Relaxed structures from a DFT study of one NO molecule in organosilicate glass (SiCOH) with one methyl group to each Si (modelled as Si22C22O33H66)

They can include metastable forms, forms that only their symmetry keeps from distorting, and reference structures, such as a clean host or a free molecule. Many lattices were held, and may come from another functional. Learned potentials proposed many of the starting structures, and made any amorphous part.

A cell of the film with one added NO (22 C, 66 H, 1 N, 34 O and 22 Si atoms, net moment 1 μB), relaxed in r2SCAN+rVV10:
145
Lattice="11.7805 -0.0868 0.4694 -0.0951 12.0112 -0.5051 0.4679 -0.5009 11.1745" pbc="T T T"
O 1.141 5.663 0.058
O 0.802 10.957 0.225
C 10.325 0.278 0.487
H 10.719 1.299 0.463
Si 2.665 5.655 0.647
Si 2.368 10.808 0.639
H 7.866 9.3 0.715
O 6.33 6.363 0.776
O 3.126 7.162 1.029
H 7.377 11.756 1.006
H 3.207 1.139 1.108
C 8.786 8.848 1.102
O 7.303 2.736 1.211
H 10.3 3.654 1.2
H 9.349 5.138 1.294
H 9.999 0.068 1.511
H 5.5 9.035 1.622
H 8.504 7.969 1.691
O 2.435 9.609 1.732
C 3.2 0.328 1.843
H 2.652 3.486 1.844
H 9.253 9.572 1.772
C 9.657 4.25 1.857
H 0.753 1.367 1.988
H 4.244 0.098 2.075
C 2.813 4.535 2.107
Si 3.232 8.274 2.226
H 6.157 0.595 2.304
H 6.438 10.932 2.273
C 6.963 -0.123 2.471
Si 8.177 3.32 2.463
H 3.831 4.615 2.509
C 5.01 8.681 2.535
H 0.511 3.011 2.615
C 0.178 1.972 2.691
H 10.275 4.595 2.694
H 2.726 0.681 2.761
H 10.909 1.851 2.866
H 2.112 4.791 2.907
H 5.562 7.805 2.893
H 6.847 5.324 3.029
H 11.308 9.074 3.091
O 8.651 2.008 3.332
H 5.09 9.461 3.3
O 9.283 11.539 3.411
C 7.096 4.382 3.526
H 1.39 7.386 3.641
Si 8.108 0.532 3.741
H 6.163 3.863 3.768
C 2.452 7.622 3.769
H 9.801 8.497 3.828
C 10.697 9.1 4
H 2.967 6.713 4.096
H 3.432 11.12 4.285
Si 0.311 1.379 4.419
H 7.591 4.611 4.477
Si 10.293 10.83 4.48
O 11.659 11.708 4.533
H 4.725 0.392 4.561
H 2.539 8.351 4.579
H 11.265 8.626 4.806
H 7.522 8.899 4.826
O 1.815 1.602 4.987
H 4.131 4.937 5.074
H 0.683 5.004 5.145
O 7.34 0.635 5.179
C 4.083 -0.095 5.3
H 1.258 9.939 5.364
H 6.59 10.292 5.378
H 4.629 11.458 5.554
C 7.149 9.415 5.72
O 11.029 2.122 5.788
H 5.532 5.578 5.952
O 9.575 10.876 5.952
Si 2.895 1.075 6.082
C 1.12 5.033 6.15
C 4.577 5.056 6.066
O 6.19 2.767 6.203
H 1.766 5.913 6.203
H 6.456 8.738 6.226
H 1.735 4.137 6.272
H 7.735 6.5 6.396
C 1.033 9.703 6.408
Si 7.219 1.56 6.495
H 1.321 8.666 6.597
O 3.608 2.41 6.669
H 3.914 5.685 6.665
Si 8.553 9.932 6.803
O 8.647 2.165 6.899
Si 4.858 3.424 6.868
H 11.729 9.68 7.005
Si 10.233 2.353 7.18
O 2.111 0.334 7.301
O 9.405 8.66 7.325
H 8.243 5.131 7.391
C 7.981 6.192 7.418
Si 1.869 10.897 7.528
O 10.428 3.912 7.587
O 6.598 0.678 7.707
O 10.828 6.506 7.684
H 4.985 8.007 7.666
Si 11.546 5.051 7.853
O 3.362 10.377 7.925
H 7.085 6.305 8.036
Si 9.397 7.2 8.039
O 8.035 10.757 8.114
H 10.831 0.21 8.209
C 10.806 1.255 8.529
O 5.099 3.613 8.461
H 1.435 7.79 8.512
C 5.222 8.337 8.682
H 2.796 6.674 8.771
H 6.311 8.393 8.784
H 11.81 1.526 8.869
H 8.007 3.546 8.859
O 1.006 11.128 8.878
Si 7.004 -0.164 9.038
Si 4.446 9.967 9.064
O 5.586 11.133 9.108
H 2.29 2.554 9.206
C 1.973 7.205 9.264
H 10.125 1.324 9.382
O 12.072 4.878 9.394
H 4.872 7.566 9.373
H 3.315 1.154 9.542
O 9.334 7.41 9.653
C 3.049 2.157 9.888
Si 4.526 3.254 9.94
C 8.259 3.572 9.921
H 9.34 3.425 10.011
H 2.408 7.897 9.989
Si 0.835 6.002 10.068
O 7.611 0.811 10.174
H 8.035 4.576 10.285
O 11.242 9.138 10.338
O 3.72 9.899 10.509
O 4.151 4.677 10.642
Si 11.97 10.561 10.662
Si 7.324 2.285 10.835
O 5.717 2.548 10.79
H 2.583 2.065 10.876
Si 10.331 7.892 10.855
H 9.922 -0.272 11.002
N 6.636 6.534 11.012
O 11.341 6.665 11.227

A cell of the film with one added NO (22 C, 66 H, 1 N, 34 O and 22 Si atoms, net moment 1 μB), relaxed in r2SCAN+rVV10:
145
Lattice="11.7805 -0.0868 0.4694 -0.0951 12.0112 -0.5051 0.4679 -0.5009 11.1745" pbc="T T T"
O 0.998 5.596 0.138
O 10.795 7.201 0.149
O 0.846 10.72 0.264
C 10.493 0.251 0.57
H 10.955 1.243 0.569
H 7.846 9.497 0.574
Si 2.433 10.801 0.635
H 10.007 3.484 0.803
Si 2.5 5.691 0.779
H 2.708 1.222 0.867
H 5.491 8.853 0.993
C 8.682 8.948 1.019
H 9.252 5.061 1.059
O 2.78 7.247 1.127
H 7.18 11.753 1.055
O 7.05 2.736 1.174
H 4.171 0.524 1.534
H 10.162 0.039 1.592
C 3.079 0.487 1.587
C 9.531 4.125 1.555
H 8.263 8.091 1.556
H 9.163 9.609 1.743
H 5.619 7.341 1.897
C 5.23 8.365 1.938
O 2.717 9.779 1.865
H 0.787 1.659 2.106
H 2.537 3.573 2.061
Si 3.395 8.326 2.19
Si 8.064 3.304 2.328
H 10.298 4.364 2.298
C 2.693 4.634 2.277
H 5.985 0.554 2.439
H 6.34 10.907 2.377
C 6.824 -0.138 2.551
H 2.774 0.79 2.593
H 3.724 4.739 2.64
H 5.751 8.885 2.748
C 0.133 2.137 2.836
H 0.365 3.206 2.867
H 6.789 5.34 2.908
H 10.881 1.947 2.965
H 11.23 9.144 2.992
H 2.016 4.924 3.086
O 8.57 2.008 3.2
C 7.095 4.429 3.435
O 9.202 11.589 3.429
Si 8.027 0.575 3.737
H 6.19 3.92 3.785
H 9.752 8.539 3.764
C 2.958 7.849 3.923
C 10.647 9.148 3.92
H 1.877 7.728 4.048
H 3.373 11.191 4.12
N 11.146 5.83 4.245
H 3.438 6.903 4.195
H 7.667 4.72 4.322
Si 10.25 10.863 4.448
H 4.642 0.49 4.451
Si 0.258 1.405 4.51
H 3.3 8.605 4.64
O 10.076 5.882 4.703
H 11.246 8.662 4.697
H 7.492 8.818 4.907
O 11.721 -0.285 4.983
O 1.737 1.604 5.142
H 4.01 4.838 5.054
C 4.043 -0.067 5.177
O 7.297 0.79 5.178
H 0.819 4.62 5.346
H 6.66 10.332 5.298
H 1.338 9.855 5.371
H 4.634 11.431 5.353
C 7.139 9.448 5.733
H 5.469 5.516 5.801
O 10.927 2.049 5.905
O 9.581 10.886 5.944
C 4.509 5.032 6.008
Si 2.907 1.034 6.117
H 1.704 5.829 6.288
H 6.379 8.882 6.279
O 6.222 2.869 6.408
C 1.136 4.896 6.358
H 7.663 6.583 6.381
C 1.033 9.668 6.405
Si 7.168 1.575 6.578
H 3.891 5.73 6.578
H 1.184 8.605 6.617
O 3.646 2.352 6.708
H 1.807 4.104 6.704
Si 8.559 9.953 6.806
Si 4.8 3.467 6.934
H 11.74 9.78 6.946
O 8.6 2.041 7.122
H 8.252 5.158 7.244
Si 10.183 2.307 7.319
O 9.401 8.671 7.322
O 2.246 0.225 7.366
C 7.963 6.205 7.364
O 10.805 6.477 7.649
Si 1.949 10.774 7.552
O 6.47 0.585 7.662
O 10.332 3.892 7.651
H 5.186 7.82 7.799
Si 11.466 5.012 7.937
O 3.416 10.151 7.91
H 7.092 6.243 8.023
Si 9.382 7.197 8.008
O 8.057 10.801 8.11
H 10.722 0.225 8.493
O 4.871 3.779 8.526
H 1.39 7.671 8.529
C 10.85 1.293 8.689
C 5.319 8.194 8.819
H 11.916 1.479 8.857
H 7.583 3.766 8.894
H 2.72 6.54 8.862
O 1.133 11.019 8.934
Si 6.952 -0.188 9.011
H 6.395 8.275 9.015
Si 4.495 9.825 9.083
O 5.601 11.02 9.106
H 2.025 2.917 9.216
C 1.902 7.112 9.318
H 2.881 1.391 9.464
O 11.882 4.873 9.51
H 4.916 7.438 9.501
H 10.314 1.531 9.614
O 9.325 7.379 9.625
C 2.729 2.393 9.871
C 7.881 3.719 9.944
Si 4.305 3.337 9.989
H 8.973 3.675 9.98
H 2.342 7.83 10.014
O 7.49 0.867 10.109
Si 0.719 5.977 10.162
O 11.217 9.12 10.3
H 7.569 4.662 10.413
O 3.762 9.802 10.524
O 5.453 2.449 10.729
Si 12.048 10.464 10.695
H 2.24 2.303 10.848
Si 7.077 2.299 10.793
O 4.058 4.717 10.83
Si 10.273 7.909 10.845
H 10.081 -0.222 11.095

A cell of the film with one added NO (22 C, 66 H, 1 N, 34 O and 22 Si atoms, net moment 1 μB), relaxed in r2SCAN+rVV10:
145
Lattice="11.7805 -0.0868 0.4694 -0.0951 12.0112 -0.5051 0.4679 -0.5009 11.1745" pbc="T T T"
O 1.035 5.588 0.074
O 0.864 10.731 0.274
C 10.501 0.246 0.564
H 10.962 1.239 0.557
Si 2.453 10.809 0.634
H 7.847 9.329 0.716
Si 2.516 5.694 0.754
H 2.744 1.231 0.877
H 10.044 3.552 0.917
H 5.498 8.883 0.917
O 2.781 7.251 1.108
C 8.759 8.862 1.097
H 7.233 11.693 1.075
O 7.115 2.695 1.176
H 9.229 5.1 1.166
H 10.166 0.041 1.586
C 3.105 0.49 1.596
H 4.198 0.521 1.553
C 9.525 4.169 1.66
H 5.639 7.33 1.747
H 8.462 7.988 1.687
C 5.261 8.355 1.847
H 9.243 9.579 1.763
O 2.748 9.78 1.858
H 0.793 1.639 2.111
H 2.515 3.588 2.061
C 6.768 11.839 2.055
Si 3.434 8.325 2.156
C 2.668 4.651 2.267
H 6.031 0.523 2.421
Si 8.065 3.283 2.371
H 10.257 4.428 2.429
H 6.366 10.884 2.401
H 2.793 0.789 2.6
H 3.688 4.759 2.658
H 5.814 8.833 2.663
C 0.139 2.128 2.836
H 0.376 3.195 2.854
H 10.887 1.938 2.965
H 6.754 5.295 2.986
H 11.332 9.14 3.046
H 1.972 4.952 3.057
O 8.592 1.99 3.233
O 9.236 11.567 3.44
C 6.984 4.331 3.456
H 6.036 3.808 3.632
H 9.807 8.553 3.734
Si 8.055 0.549 3.753
C 3.041 7.856 3.902
C 10.705 9.141 3.945
H 1.961 7.748 4.053
H 3.377 11.223 4.124
H 3.517 6.908 4.171
N 9.31 6.296 4.301
H 7.422 4.522 4.441
H 4.641 0.527 4.469
Si 0.263 1.413 4.517
Si 10.287 10.856 4.465
H 3.403 8.616 4.604
O 10.13 5.59 4.734
H 11.256 8.644 4.751
H 7.487 8.811 4.899
O 11.751 -0.282 5.001
H 4.037 4.846 5.069
C 4.042 -0.037 5.189
O 7.316 0.756 5.192
O 1.736 1.634 5.157
H 0.635 4.895 5.166
H 6.686 10.354 5.248
H 1.345 9.873 5.364
H 4.633 11.457 5.362
C 7.138 9.469 5.705
O 10.912 2.044 5.898
H 5.44 5.563 5.883
C 4.494 5.036 6.044
O 9.606 10.874 5.953
Si 2.898 1.052 6.134
C 1.055 4.977 6.173
H 1.688 5.869 6.198
H 1.684 4.099 6.343
H 6.357 8.934 6.253
O 6.204 2.851 6.37
C 1.071 9.647 6.399
H 7.489 6.662 6.532
Si 7.165 1.57 6.573
H 3.829 5.695 6.607
H 1.287 8.592 6.585
O 3.631 2.366 6.743
Si 8.556 9.952 6.792
Si 4.806 3.463 6.945
H 11.771 9.699 6.968
O 8.588 2.062 7.118
H 8.252 5.188 7.152
Si 10.175 2.319 7.312
O 9.373 8.654 7.306
O 2.227 0.23 7.368
C 7.924 6.196 7.423
O 10.331 3.905 7.627
Si 1.959 10.774 7.551
O 6.465 0.596 7.669
O 10.781 6.494 7.703
H 5.169 7.825 7.794
Si 11.474 5.027 7.87
O 3.439 10.181 7.906
Si 9.35 7.202 8.035
O 8.056 10.802 8.094
H 7.135 6.1 8.174
H 10.724 0.241 8.489
O 4.934 3.759 8.537
H 1.419 7.699 8.5
C 10.844 1.31 8.686
H 2.774 6.601 8.839
C 5.341 8.215 8.802
H 11.909 1.505 8.852
H 7.681 3.78 8.924
O 1.136 10.996 8.932
Si 6.964 -0.181 9.009
H 6.423 8.304 8.953
Si 4.512 9.842 9.081
O 5.616 11.038 9.125
H 2.092 2.878 9.21
C 1.932 7.142 9.289
O 12.006 4.84 9.404
H 2.962 1.366 9.494
H 4.972 7.465 9.51
H 10.307 1.543 9.61
O 9.279 7.434 9.644
C 2.793 2.374 9.883
Si 4.36 3.332 10.002
C 7.954 3.721 9.979
H 9.046 3.672 10.039
H 2.337 7.86 10.006
O 7.529 0.87 10.095
Si 0.765 5.957 10.083
O 11.232 9.103 10.332
H 7.638 4.659 10.454
O 3.771 9.809 10.517
Si 12.059 10.455 10.704
Si 7.135 2.295 10.802
O 5.513 2.462 10.753
O 4.104 4.716 10.835
Si 10.286 7.88 10.85
H 2.293 2.294 10.855
H 10.092 -0.232 11.084
O 11.267 6.63 11.221

A cell of the film with one added NO (22 C, 66 H, 1 N, 34 O and 22 Si atoms, net moment 1 μB), relaxed in r2SCAN+rVV10:
145
Lattice="11.7805 -0.0868 0.4694 -0.0951 12.0112 -0.5051 0.4679 -0.5009 11.1745" pbc="T T T"
O 1.108 5.583 -0.155
O 0.828 10.825 0.302
C 10.4 0.198 0.532
H 10.847 1.195 0.55
Si 2.492 5.682 0.694
Si 2.405 10.848 0.71
H 10.352 3.298 0.814
H 7.849 9.099 0.798
H 9.607 4.894 0.95
H 5.44 9.038 0.889
O 2.806 7.238 1.016
C 8.779 8.618 1.115
H 7.399 11.586 1.09
H 2.983 1.267 1.154
O 7.296 2.799 1.211
H 10.028 -0.021 1.538
C 9.875 3.992 1.513
H 5.667 7.454 1.64
H 8.511 7.697 1.644
C 5.232 8.449 1.789
H 9.274 9.289 1.819
C 3.136 0.441 1.853
O 2.639 9.723 1.858
H 4.217 0.311 1.963
H 0.792 1.407 2.1
H 2.283 3.663 2.108
Si 3.411 8.304 2.1
H 6.215 0.617 2.211
H 10.629 4.296 2.245
Si 8.364 3.316 2.341
C 2.296 4.744 2.263
H 6.332 10.998 2.384
C 6.952 -0.135 2.501
H 5.753 8.916 2.631
H 1.355 5.032 2.742
H 2.733 0.715 2.831
C 0.151 1.928 2.811
H 0.381 2.994 2.775
O 4.981 3.401 2.912
H 7.094 5.386 2.874
H 10.896 1.717 2.964
H 3.103 4.968 2.962
H 11.199 9.016 3.159
O 8.694 2.002 3.266
C 7.663 4.641 3.443
O 9.246 11.551 3.47
N 4.756 2.517 3.636
Si 8.098 0.57 3.749
C 3.064 7.784 3.842
H 8.496 5.162 3.932
H 9.699 8.471 3.937
H 1.997 7.595 4.001
H 3.616 6.88 4.116
C 10.604 9.068 4.078
H 7.022 4.248 4.237
H 3.365 11.056 4.284
Si 0.3 1.303 4.522
H 3.371 8.575 4.536
Si 10.25 10.819 4.528
O 11.658 11.627 4.566
H 4.757 0.244 4.696
H 0.331 5.054 4.857
H 11.185 8.605 4.883
H 7.421 8.909 4.916
O 1.796 1.527 5.11
O 7.308 0.784 5.163
H 4.046 4.851 5.193
C 4.042 -0.229 5.371
H 1.294 9.897 5.376
H 6.592 10.407 5.364
H 4.508 11.238 5.633
H 1.508 4.139 5.808
C 0.911 5.056 5.787
H 1.59 5.912 5.754
C 7.081 9.514 5.766
O 10.991 1.999 5.901
O 9.545 10.93 6.002
Si 2.893 0.967 6.175
C 4.392 4.997 6.221
H 5.291 5.622 6.196
H 7.66 6.539 6.325
H 6.333 8.929 6.309
O 6.172 2.846 6.368
C 1.151 9.561 6.407
H 1.569 8.555 6.494
Si 7.186 1.597 6.551
O 3.619 2.279 6.792
H 3.613 5.539 6.763
Si 8.517 9.98 6.835
O 8.615 2.135 7.027
Si 4.775 3.387 7.022
H 11.853 9.406 7.059
Si 10.202 2.342 7.272
H 8.201 5.147 7.268
C 7.93 6.204 7.333
O 9.357 8.676 7.282
O 2.12 0.216 7.396
O 10.375 3.934 7.545
O 10.776 6.529 7.611
Si 1.927 10.754 7.579
O 6.557 0.63 7.694
Si 11.515 5.077 7.663
H 5.179 7.918 7.915
H 7.046 6.291 7.971
Si 9.34 7.208 7.973
O 3.435 10.262 7.976
O 8.045 10.783 8.175
H 10.682 0.29 8.523
H 1.416 7.887 8.487
O 4.956 3.602 8.623
O 0.457 4.982 8.645
C 10.805 1.363 8.698
H 2.835 6.857 8.767
H 11.867 1.55 8.887
H 7.638 3.784 8.922
C 5.353 8.327 8.915
O 1.053 10.939 8.93
Si 7.005 -0.131 9.061
H 6.435 8.422 9.064
C 1.948 7.297 9.238
Si 4.511 9.957 9.155
O 5.608 11.162 9.172
H 2.165 2.677 9.341
H 10.244 1.622 9.6
O 9.259 7.424 9.584
H 4.983 7.592 9.638
H 3.084 1.202 9.664
Si 0.843 5.976 9.882
C 2.878 2.212 10.03
C 7.961 3.761 9.965
H 9.055 3.75 9.976
H 2.285 7.969 10.03
O 7.626 0.903 10.137
Si 4.42 3.215 10.114
H 7.633 4.699 10.431
O 11.219 9.043 10.416
O 3.76 9.948 10.585
Si 12.003 10.434 10.726
Si 10.28 7.776 10.808
Si 7.235 2.325 10.858
O 5.607 2.405 10.879
O 4.169 4.605 10.935
H 10.02 -0.291 11.015
H 2.379 2.134 11.003
O 11.268 6.497 11.021

A cell of the film with one added NO (22 C, 66 H, 1 N, 34 O and 22 Si atoms, net moment 1 μB), relaxed in r2SCAN+rVV10:
145
Lattice="11.7805 -0.0868 0.4694 -0.0951 12.0112 -0.5051 0.4679 -0.5009 11.1745" pbc="T T T"
O 1.088 5.579 -0.077
O 0.831 10.755 0.284
C 10.432 0.191 0.548
H 10.887 1.185 0.583
Si 2.412 10.817 0.679
H 10.212 3.304 0.774
Si 2.485 5.679 0.751
H 5.448 9.024 0.847
H 7.88 9.222 0.76
H 9.491 4.909 0.939
H 2.839 1.252 1.045
O 2.793 7.237 1.062
C 8.791 8.717 1.096
H 7.332 11.607 1.124
O 7.148 2.811 1.236
C 9.754 3.997 1.487
H 10.068 -0.044 1.554
H 5.653 7.416 1.551
H 8.487 7.815 1.637
C 3.102 0.452 1.741
C 5.255 8.42 1.741
H 4.196 0.4 1.758
H 9.301 9.382 1.795
O 2.679 9.738 1.865
H 0.783 1.476 2.107
Si 3.442 8.313 2.11
C 6.814 11.843 2.06
H 2.276 3.67 2.178
H 10.523 4.279 2.213
H 6.117 0.544 2.325
Si 8.26 3.315 2.339
C 2.319 4.751 2.33
H 6.353 10.929 2.444
N 4.789 3.163 2.648
H 5.823 8.85 2.572
H 2.767 0.724 2.745
C 0.128 1.969 2.826
H 0.325 3.042 2.802
H 1.407 5.061 2.852
H 7.061 5.408 2.906
H 10.875 1.73 2.981
H 3.161 4.968 2.993
H 11.204 9.05 3.141
O 8.639 1.995 3.236
C 7.554 4.607 3.469
O 9.234 11.578 3.503
O 4.902 2.538 3.628
Si 8.069 0.573 3.779
C 3.135 7.821 3.868
H 9.709 8.492 3.92
H 8.371 5.057 4.047
H 3.692 6.92 4.141
H 2.071 7.635 4.054
C 10.613 9.091 4.063
H 6.838 4.199 4.188
H 3.365 11.07 4.261
Si 0.305 1.325 4.528
H 3.458 8.621 4.545
Si 10.256 10.835 4.538
H 4.736 0.274 4.619
O 11.662 11.649 4.562
H 11.199 8.622 4.861
H 7.451 8.921 4.918
H 0.405 4.967 4.952
O 1.809 1.545 5.099
H 4.155 4.831 5.092
O 7.294 0.816 5.195
C 4.054 -0.205 5.323
H 1.309 9.908 5.374
H 6.619 10.412 5.384
H 4.554 11.275 5.567
C 7.109 9.515 5.775
O 11.007 2.011 5.928
C 0.956 5.013 5.898
H 1.61 5.889 5.857
H 1.577 4.114 5.962
O 9.573 10.922 6.024
C 4.467 5.011 6.125
H 5.381 5.613 6.104
Si 2.92 0.987 6.152
H 7.677 6.538 6.334
H 6.36 8.922 6.309
C 1.158 9.587 6.41
O 6.234 2.878 6.481
H 1.559 8.575 6.509
Si 7.199 1.592 6.607
H 3.686 5.595 6.618
O 3.661 2.305 6.738
Si 8.541 9.972 6.853
Si 4.793 3.432 7.008
O 8.647 2.066 7.091
H 11.859 9.451 7.061
Si 10.228 2.322 7.313
H 8.22 5.137 7.263
C 7.946 6.193 7.339
O 9.374 8.664 7.303
O 2.165 0.236 7.386
O 10.367 3.917 7.588
O 10.79 6.511 7.63
Si 1.955 10.775 7.572
O 6.552 0.604 7.724
Si 11.513 5.053 7.731
H 5.145 7.89 7.864
H 7.06 6.27 7.974
Si 9.354 7.193 7.988
O 3.46 10.268 7.958
O 8.065 10.772 8.194
H 10.746 0.274 8.55
H 1.452 7.806 8.473
O 4.855 3.721 8.605
C 10.862 1.348 8.727
O 0.395 4.962 8.742
H 2.844 6.751 8.8
H 11.923 1.543 8.911
H 7.616 3.766 8.924
C 5.355 8.295 8.858
O 1.093 10.968 8.931
H 6.441 8.39 8.969
Si 7.013 -0.157 9.088
Si 4.522 9.922 9.139
C 1.969 7.236 9.249
O 5.629 11.118 9.203
H 2.101 2.763 9.312
H 2.99 1.264 9.613
H 10.303 1.6 9.633
O 9.271 7.394 9.601
H 5.014 7.556 9.591
Si 0.833 5.969 9.949
C 2.806 2.273 9.992
C 7.939 3.739 9.967
H 9.033 3.717 9.976
H 2.324 7.934 10.01
Si 4.365 3.248 10.086
O 7.625 0.88 10.169
O 11.225 9.056 10.341
H 7.62 4.68 10.434
O 3.758 9.875 10.56
Si 12.023 10.428 10.705
Si 7.182 2.31 10.844
O 5.559 2.374 10.758
Si 10.291 7.807 10.807
H 10.045 -0.278 11.041
H 2.308 2.194 10.964
O 4.153 4.595 10.987
O 11.286 6.547 11.091

A cell of the film with one added NO (22 C, 66 H, 1 N, 34 O and 22 Si atoms, net moment 1 μB), relaxed in r2SCAN+rVV10:
145
Lattice="11.7805 -0.0868 0.4694 -0.0951 12.0112 -0.5051 0.4679 -0.5009 11.1745" pbc="T T T"
O 1.125 5.612 0.001
O 0.797 10.924 0.291
C 10.37 0.294 0.509
H 10.795 1.302 0.498
Si 2.658 5.65 0.571
H 7.834 9.281 0.667
Si 2.368 10.833 0.708
O 3.062 7.182 0.917
H 7.37 11.708 0.997
O 7.345 2.682 1.147
C 8.726 8.791 1.071
H 3.086 1.19 1.171
H 10.323 3.637 1.194
H 9.379 5.126 1.283
H 10.023 0.088 1.527
H 8.399 7.889 1.599
H 5.486 8.622 1.705
H 2.757 3.485 1.762
C 9.67 4.23 1.843
H 9.177 9.471 1.796
O 2.491 9.631 1.788
C 3.147 0.38 1.904
H 0.749 1.43 2.032
C 2.846 4.541 2.036
C 6.861 11.851 1.956
H 4.209 0.201 2.093
Si 3.132 8.192 2.206
H 6.146 0.552 2.284
H 6.433 10.895 2.275
Si 8.176 3.298 2.411
H 3.848 4.677 2.462
C 4.926 8.414 2.625
H 0.543 3.057 2.71
H 10.272 4.564 2.696
H 2.691 0.708 2.838
C 0.189 2.023 2.756
H 2.114 4.744 2.821
H 6.747 5.26 2.79
H 10.918 1.93 2.932
H 1.144 7.094 3.117
H 5.348 7.505 3.072
H 11.279 9.056 3.1
O 8.632 2.002 3.31
H 5.092 9.237 3.324
C 7.038 4.387 3.387
O 9.287 11.534 3.387
C 2.08 7.47 3.547
Si 8.107 0.519 3.718
H 6.129 3.847 3.671
H 9.768 8.494 3.839
H 2.578 6.637 4.049
C 10.668 9.091 4.009
H 3.425 11.096 4.234
H 7.508 4.742 4.311
H 1.818 8.206 4.307
H 4.718 0.372 4.542
Si 0.305 1.364 4.461
Si 10.291 10.832 4.466
O 11.671 11.686 4.495
H 7.634 9.021 4.707
H 11.233 8.614 4.815
O 1.792 1.566 5.075
H 4.127 4.944 5.096
H 0.677 4.952 5.116
O 7.356 0.629 5.16
C 4.08 -0.136 5.27
H 1.394 9.892 5.406
H 6.57 10.26 5.372
H 4.633 11.394 5.504
O 4.102 8.571 5.591
C 7.214 9.417 5.64
O 10.992 2.056 5.838
O 9.59 10.925 5.948
H 5.489 5.601 6.031
Si 2.921 1.024 6.109
C 1.099 4.985 6.127
C 4.557 5.032 6.098
H 6.585 8.633 6.066
O 6.225 2.784 6.156
H 1.756 5.858 6.181
H 1.699 4.081 6.271
H 7.772 6.544 6.325
N 3.593 7.909 6.404
C 1.03 9.74 6.427
Si 7.212 1.547 6.475
O 3.653 2.362 6.657
H 3.857 5.591 6.724
H 1.082 8.675 6.664
Si 8.564 9.961 6.776
Si 4.886 3.391 6.854
H 11.754 9.937 6.91
O 8.625 2.107 6.98
Si 10.21 2.343 7.227
H 8.234 5.18 7.346
O 9.43 8.707 7.317
O 2.212 0.282 7.372
C 7.99 6.245 7.357
O 6.516 0.655 7.64
O 10.376 3.926 7.558
O 10.829 6.518 7.614
Si 1.927 10.845 7.588
Si 11.515 5.05 7.813
H 7.084 6.383 7.955
Si 9.413 7.231 7.996
H 5.847 8.32 7.958
O 3.403 10.257 7.983
O 7.987 10.773 8.072
H 10.716 0.262 8.423
O 5.144 3.546 8.448
H 1.425 7.786 8.499
C 10.833 1.331 8.62
H 11.895 1.523 8.808
H 2.783 6.681 8.777
H 7.862 3.801 8.922
O 1.063 11.081 8.936
Si 6.978 -0.122 8.99
C 5.436 8.42 8.965
O 5.572 11.223 9.143
H 2.295 2.53 9.161
H 4.827 7.538 9.177
Si 4.5 9.992 9.162
C 1.951 7.202 9.26
O 12.027 4.889 9.358
H 10.278 1.568 9.531
H 3.298 1.133 9.567
O 9.362 7.408 9.611
H 6.28 8.422 9.666
C 3.036 2.15 9.871
Si 4.525 3.23 9.919
O 7.642 0.908 10.041
C 8.128 3.754 9.98
Si 0.81 5.988 10.043
H 2.37 7.894 9.995
H 9.219 3.716 10.053
H 7.795 4.691 10.444
O 11.233 9.137 10.383
O 4.148 4.675 10.569
O 3.734 9.965 10.581
Si 11.99 10.542 10.709
Si 7.309 2.324 10.796
O 5.69 2.525 10.809
Si 10.317 7.873 10.85
H 2.55 2.099 10.851
H 9.976 -0.225 11.01
O 11.328 6.647 11.229
